DFT results

## Ba2GeS4 [Pnma]
r2SCAN+rVV10 results
hole mass (along b): 0.34 m_e
hole mass (along c): 3.0 m_e
hole mass (along a): 6.0 m_e